formula	space group	system	method	remark	net spin moment change of the simulation cell after inserting one phosphorus atom [μB]
Ta3Al2N	P4132, #213	P_{i} center	r2SCAN	-	0.00
K2NiF4-type Ba2ZrO4	-	P_{i} center	r2SCAN	-	1
CsSmSiS4	P212121	interstitial P	r2SCAN+rVV10	4f moments left out	1